Computed values

orthorhombic Ga3IrHf4 in Pmm2 | r²SCAN | gallium 4p occupation number per atom: 2.5 | DOS-weighted average of E − EF over occupied Ga 4p states: -2.85 eV
trigonal CrCdRbBr6 in P312 | r2SCAN+U+rVV10 | local magnetic moment on Cr: 2.91 Bohr magnetons
triclinic W2O13P3 in P-1 | r2SCAN+U | magnetization M: 0.06 μB/atom
SrNiPt in P63/mmc | r²SCAN | interband contribution to ε2 at 0.5 eV: 9.6 | interband contribution to ε2 at 0.75 eV: 16 | interband contribution to ε2 at 1 eV: 22 | interband contribution to ε2 at 1.25 eV: 21 | interband contribution to ε2 at 1.5 eV: 24 | interband contribution to ε2 at 2 eV: 17